According to mBEEF, V2N (P4_2/mnm) has an electronic density of states near the Fermi level (within about 0.4 eV) of 0.815 states/eV per atom.
According to PBEsol, RhCo(10-10) (P-3m1) (9.0 Å thick layer) has a surface energy per unit area of 2.62 J/m2.
According to TASK, a nanosheet of Sc2BiSbTe6 (Cm) (1-layer) has a calculated band gap Eg of 1.35 eV.
At the HSE12s level, the (010) surface of SrMgAgAl2 (Imm2) (9.0 Å film) (remark: doubtful) shows an electronic density of states near the Fermi level (within about 0.2 eV) of 0.532 states/eV per atom.